Computed values

Within DFT-r2SCAN, Os-189 Moessbauer spectrometry of Nb2OsPtSn2 (I-42d, No. 122) is found to have a quadrupole coupling (Os) of 1.72 mm/s, a field gradient Vzz (Os) of 2.42 ×10²¹ V/m² and a field gradient's asymmetry (Os) of 0.00.

Within r2SCAN+rVV10 with HSE06 band edges, monolayer BiOI on Pd(110) (remark: this method failed a lab check: a barrier's change between two contacts, against spectra) is found to have an electron barrier of -0.287 eV.

K<sub>2</sub>PbHgBr<sub>6</sub> (R3, no. 146) was studied in r2SCAN+rVV10, where its field gradient Vzz (Hg) equals 2.32 ×10²¹ V/m², its field gradient's asymmetry (Hg) equals 0.00, its quadrupole coupling size (Hg) equals 21.7 MHz and its highest NQR line (Hg) equals 10.9 MHz.

Within HSE06 + SOC, conduction-band electrons in Y<sub>3</sub>CuGeS<sub>7</sub> (P6<sub>3</sub>, no. 173) is found to have a highest power factor over relaxation time (with a coefficient of at least 100 microvolt per K, 300 K) of 18 ×10¹⁰ W/(m K² s).

FeNi<sub>3</sub> (P4/mmm, no. 123) was studied in r2SCAN + SOC, where its orbital moments (spins along c, Fe) equals 0.053 μB and its orbital moments (spins along a, Fe) equals 0.049 μB.

AuCrO4 (P21/m) was studied in r2SCAN+U shifted to the HSE06 gap, where its refractive index at long wavelengths equals 3.88 and its refractive index at 589 nm equals 2.06.

C<sub>18</sub>H<sub>9</sub>N<sub>5</sub> (P-1, no. 2) was studied in r2SCAN+rVV10 shifted to the HSE06 gap, where its efficiency of an ideal solar cell 0.5 μm thick by direct absorption equals 8.6 %.

LaCeCu<sub>2</sub>O<sub>2</sub>S<sub>2</sub> (P4mm, no. 99) was studied in DFT-HSE06, where its calculated least direct gap equals 2.70 eV.

Si on Al's site in Al2Mo3O12 (Pbcn) (in the growth that favours it most) was studied in r2SCAN with HSE06 band edges (remark: further charges may be stable), where its formation energy with Fermi level in mid gap equals 0.82 eV.

In5Ga2Sn2 (C2/m) was studied in DFT-r2SCAN, where its energy above hull equals 71 meV/atom.

Within r2SCAN+rVV10 with HSE06 band edges, arsenic substituting for germanium (As<sub>Ge</sub>) in SnGe<sub>7</sub>Te<sub>8</sub> (R3m, no. 160) (Wyckoff site 9b, x = 0.17, y = 0.83, z = 0.33, growth conditions minimizing the defect formation energy) is found to have a formation energy with Fermi level in mid gap of 0.78 eV.

Within DFT-r2SCAN, HfCo<sub>3</sub>Al<sub>2</sub> (P4/mmm, no. 123) is found to have a Curie Weiss temperature of -4.3 K.

Within r2SCAN + SOC, conduction-band electrons in Na<sub>6</sub>Ge<sub>2</sub>S<sub>7</sub> (C2/c, no. 15) is found to have a Seebeck coefficient at 600 K (doping 1e+21 per cm³) of -14 μV/K.

berlinite (AlPO<sub>4</sub>) (evaluated at temperature T = 300 K) was studied in DFT-r2SCAN, where its frequency below which heat is carried (90%) equals 270 cm-1.

Within DFT-r2SCAN, BaHfPt (P4/nmm, no. 129) is found to have a field gradient Vzz (Hf) of 18.7 ×10²¹ V/m².

Within r2SCAN + SOC, conduction-band electrons in CsTbS<sub>2</sub> (P6<sub>3</sub>/mmc, no. 194) is found to have a Seebeck coefficient at 300 K (doping 1e+21 per cm³) of -37 μV/K.

The 189Os Mössbauer effect in Sr<sub>2</sub>OsO<sub>5</sub> (Pnma, no. 62) was studied in DFT-r2SCAN, where its quadrupole coupling (Os) equals 11.36 mm/s and its field gradient Vzz (Os) equals 15.9 ×10²¹ V/m².

Within r2SCAN+rVV10 with HSE06 band edges, the Mo<sub>0.5</sub>W<sub>0.5</sub>Te<sub>2</sub>/BiOI vdW heterojunction (remark: unreliable, as it has next to no gap) is found to have an electron barrier from the lower sheet into the upper of 1.224 eV.

Within DFT-r2SCAN, V<sub>2</sub>Rh<sub>2</sub>Au (P4/mbm, no. 127) is found to have a field gradient Vzz (Au) of 7.19 ×10²¹ V/m², a field gradient's asymmetry (Au) of 0.00, a quadrupole coupling size (Au) of 95.1 MHz and a highest NQR line (Au) of 47.6 MHz.

Within r2SCAN+rVV10 with HSE06 band edges, the MoSi<sub>2</sub>N<sub>4</sub>/BiTeCl vdW heterojunction (remark: unreliable, as it has next to no gap) is found to have an electron barrier from the lower sheet into the upper of 2.306 eV.

Within r2SCAN + SOC, Hf<sub>6</sub>MnCo<sub>5</sub> (Cmmm, no. 65) is found to have an orbital moments (spins along a, Mn) of 0.002 μB.

Within DFT-r2SCAN, sodalite-type Mg<sub>4</sub>P<sub>6</sub>N<sub>12</sub>S (evaluated at temperature T = 300 K) is found to have a tunnelling percent of conductivity of 2.

Within r2SCAN + SOC, Sc<sub>5</sub>Co<sub>4</sub>Rh (P4/mmm, no. 123) is found to have a magnetic anisotropy constant of -0.40 MJ/m³ and a magnetic anisotropy energy of -0.099 meV per magnetic atom.

Within r2SCAN+rVV10 with HSE06 band edges, nitrogen substituting for selenium (N<sub>Se</sub>) in 1T-SnSe<sub>2</sub> (at the allowed chemical potentials that minimize its formation energy) is found to have a formation energy with Fermi level at valence band top (charge 0) of 3.38 eV and a formation energy with Fermi level at valence band top (charge -1) of 4.15 eV.

Ba<sub>2</sub>IrO<sub>6</sub> (P6<sub>3</sub>mc, no. 186) was studied in DFT-r2SCAN, where its rms displacement along one axis at 298 K (Ba) equals 0.100 Å, its rms displacement along one axis at 298 K (Ir) equals 0.081 Å and its rms displacement along one axis at 298 K (O) equals 0.114 Å.

The 197Au Mössbauer effect in PtAuTe<sub>4</sub> (C2/m, no. 12) was studied in r2SCAN+rVV10, where its quadrupole splitting (Au) equals -1.20 mm/s, its field gradient Vzz (Au) equals -11.2 ×10²¹ V/m² and its field gradient's asymmetry (Au) equals 0.21.

Within DFT-r2SCAN, LaPtAuSn<sub>2</sub> (P4/nmm, no. 129) is found to have a field gradient Vzz (Pt) of -3.30 ×10²¹ V/m² and a field gradient's asymmetry (Pt) of 0.00.

Within r2SCAN+U, MgCoFeO<sub>4</sub> (P4<sub>1</sub>22, no. 91) is found to have an electron effective mass of 16.00 m_e.

Pbcn W2C(111) on P41212 SiO2(001) was studied in r2SCAN+rVV10 (remark: this method failed a lab check: work of separation), where its work of separation equals 1.80 J/m².

Within DFT-r2SCAN, junitoite (CaZn<sub>2</sub>Si<sub>2</sub>O<sub>7</sub>·H<sub>2</sub>O) (evaluated at temperature T = 300 K) is found to have a lattice thermal conductivity of 4.0 W/(m K), an isotopically pure lattice thermal conductivity of 4.1 W/(m K), a lattice thermal conductivity in 100 nm grains of 2.8 W/(m K), a lattice thermal diffusivity of 1.7 mm²/s and a heat capacity weighted anharmonic linewidth percent of frequency of 2.6.

Within r2SCAN with HSE06 band edges, interstitial Ge in Ca2Ge3O8 (C2/m) (in the growth that favours it most) (remark: further charges may be stable) is found to have a formation energy with Fermi level in mid gap of 2.24 eV.

Within DFT-HSE06, Na<sub>2</sub>CeBiSe<sub>4</sub> (P2/m, no. 10) is found to have a calculated band gap of 2.17 eV.